First-principles data

Si: silicon with 1 C and 2 Si added, structure b6f20c by PBEsol => E − E_start 0.99 eV